Computed values

Q: What does DFT-PBEsol give for the band of the antisymmetric Hf-O stretch of O bonded to three Hf and Mo (one mode per cell) at the reacting site after the step O-MoO2Cl* + H2O → O-MoO2(OH)* + HCl (earlier: MoO2Cl2 binds at O-H and loses Cl as HCl) on hydroxylated m-HfO2(-111) with 2.3 terminal and 2.3 bridging OH groups per nm² (supercell cross-section 1.3 nm²) (remark: not checked against measurements; the product may have lower forms; less sure, as it couples to atoms that were held)?
A: The IR intensity per cell with the field normal to the surface is 1.5 km/mol.

Q: What does r²SCAN+rVV10 give for the band of the symmetric Mo-N stretch of NH2 bonded to two Mo (2 modes per cell) at the reacting site after the step N2H4 → NH2* + NH2* (N2H4 dissociates at its N-N bond) on bare molybdenum (110) substrate (supercell cross-section 1.1 nm²) (remark: not checked against measurements; the product may have lower forms)?
A: The IR intensity per cell with the field normal to the surface is 1.8 km/mol.

Q: What does r²SCAN+rVV10 give for the band of the Hf-N stretch of N bonded to two C and Hf (mixed with the rock of CH3 bonded to N; symmetric N-C stretch of CH3 bonded to N; 2 modes per cell) at the reacting site after the step B-O-H* + Hf(NMe2)4 → B-O-Hf(NMe2)3* + HNMe2 (earlier: BCl3 binds at O-H and loses Cl as HCl, then H2O replaces the grafted group's Cl with OH, releasing HCl (twice)) on α-cristobalite SiO2(101) with 4.9 single silanols per nm² (1.6 nm² cell) (remark: not checked against measurements; the product may have lower forms)?
A: The IR intensity per cell with the field normal to the surface is 37 km/mol.

Q: What does rev-vdW-DF2 give for the band of the O-H stretch of hydrogen-bonded OH bonded to Si (one mode per cell) at the reacting site after the step O-H* + HfCl4 → O-HfCl3* + HCl on Si(111), with one OH on each top Si atom (1.2 nm² cell) (remark: not checked against measurements; an idealized termination; the product may have lower forms)?
A: The IR intensity per cell with the field normal to the surface is 96 km/mol.

Task: estimate the r²SCAN+rVV10 result for the band of the Ru-O stretch of O bonded to C and Ru (2 modes per cell) at the reacting site after the step Cu(acac)2 → Cu(acac)* + acac* on bare Ru(0001) (1.0 nm² cell) (remark: not checked against measurements; the product may have lower forms).
Answer: IR intensity per cell with the field normal to the surface 1.4 km/mol

Task: estimate the DFT-PBEsol result for the band of the bend of OH bonded to Ga (one mode per cell) at the reacting site before the step O-SiH2(NHtBu)* + H2O → O-SiH2(OH)* + tBuNH2 (earlier: SiH2(NHtBu)2 binds at O-H and loses NHtBu as tBuNH2) on InGaZnO4 (amorphous, surface OH: 6.9 nm⁻²) (supercell cross-section 1.2 nm²) (remark: not checked against measurements; one small patch, and a learned potential made the glass; rough, from few k-points).
Answer: in-plane IR intensity per cell (x + y) 88 km/mol

Q: What does r²SCAN+rVV10 give for the band of the bend of CH bonded to two C and Ir (mixed with the C-C stretch of CH bonded to two C and Ir; the 2nd highest in wavenumber of 5 such; 2 modes per cell) at the reacting site before the step C5H5* + H* → CpH (earlier: CpH dissociates at a bond to H) on bare iridium (111) substrate (supercell cross-section 1.0 nm²) (remark: not checked against measurements)?
A: The IR intensity per cell with the field normal to the surface is 0.0 km/mol.

Q: What does rev-vdW-DF2 give for the band of the In-Cl stretch of Cl bonded to In (one mode per cell) at the reacting site after the step HfCl4 → HfCl3* + Cl* on bare InP(110) surface (supercell cross-section 1.5 nm²) (remark: not checked against measurements; the product may have lower forms)?
A: The IR intensity per cell with the field normal to the surface is 3.9 km/mol.

Task: estimate the DFT-PBEsol result for the band of the bend of OH bonded to Al (4 modes per cell) at the reacting site before the step O-H* + HfCl4 → O-HfCl3* + HCl on hydroxylated α-Al2O3(1-102), with 4.1 terminal OH and 4.1 bridging OH per nm² (1.2 nm² cell) (remark: not checked against measurements; rough, from few k-points).
Answer: in-plane IR intensity per cell (x + y) 670 km/mol

Task: estimate the r²SCAN+rVV10 result for the band of the Si-N stretch of NH2 bonded to Si (mixed with the motion of the slab's own bonds; 5 modes per cell) at the reacting site before the step N-H* + Hf(NEtMe)4 → N-Hf(NEtMe)3* + HNEtMe on β-Si3N4(0001) with NH2 and NH coverages of 6.0 and 6.0 nm⁻² (supercell cross-section 1.5 nm²) (remark: not checked against measurements).
Answer: IR intensity per cell with the field normal to the surface 110 km/mol

Q: What does r²SCAN+rVV10 give for the band of the antisymmetric Al-F stretch of F bonded to two Al (one mode per cell) at the reacting site after the step MoF6 → MoF5* + F* on bare aluminum (111) substrate (supercell cross-section 1.1 nm²) (remark: not checked against measurements; the product may have lower forms)?
A: The IR intensity per cell with the field normal to the surface is 2.3 km/mol.

Task: estimate the r²SCAN+rVV10 result for the band of the Ge-H stretch of GeH bonded to four Ge (one mode per cell) at the reacting site after the step GeH3* → GeH* + H2(g) (at two bonded surface atoms (Ge-GeH3 and Ge-H)) on otherwise hydrogen-terminated Ge(110) surface (supercell cross-section 1.4 nm²) (remark: not checked against measurements; the product may have lower forms).
Answer: IR intensity per cell with the field normal to the surface 5.9 km/mol

Task: estimate the r²SCAN+rVV10 result for the band of the bend of OH bonded to Mo and Si (the lower in wavenumber of 2 such; one mode per cell) at the reacting site after the step O-H* + MoO2Cl2 → O-MoO2Cl* + HCl on 4H-SiC(0001) with one Si–OH bond at every outermost Si atom (supercell cross-section 1.0 nm²) (remark: not checked against measurements; an idealized termination; the product may have lower forms).
Answer: IR intensity per cell with the field normal to the surface 14 km/mol

Q: What does rev-vdW-DF2 give for the band of the antisymmetric N-C stretch of CH3 bonded to N (mixed with the rock of CH3 bonded to N; the higher in wavenumber of 2 such; one mode per cell) at the reacting site after the step SiMe3(NMe2) → SiMe3* + NMe2* on bare Rh(111) (1.0 nm² cell) (remark: not checked against measurements; the product may have lower forms)?
A: The IR intensity per cell with the field normal to the surface is 0.0 km/mol.

Q: What does DFT-PBEsol give for the band of the O-H stretch of OH bonded to two Zr (4 modes per cell) at the reacting site before the step O-H* + HfCl4 → O-HfCl3* + HCl on hydroxylated (001)-oriented monoclinic ZrO2 surface with 7.5 × 10¹⁴ bridging OH/cm² (supercell cross-section 1.1 nm²) (remark: not checked against measurements)?
A: The IR intensity per cell with the field normal to the surface is 40 km/mol.